First-principles data

Formula & Theory & Length of the breaking O-Si bond in the transition state [Å] & Modulus of the imaginary harmonic frequency of the transition structure on a rigid slab [cm-1] & Transition-state net Bader charge of the adsorbate [e] & Zero-point vibrational energy correction to the forward reaction barrier [eV] \\
\hline
isomerization of adsorbed cyclo[C(CF3)CHC(CF3)OSiO] to adsorbed SiOC(CF3)(CHC(CF3)(O)) on the (111) facet of Ir & rev-vdW-DF2 & 2.27 & 37 & 0.23 & -0.04 \\
surface step SiIOCH(CH3)2* → CH3CH(CH3)O* + SiI* on silicon/titanium-terminated C54-TiSi2(131), cell axes a < b < c & rev-vdW-DF2 & 2.35 & 184 & -0.83 & -0.03 \\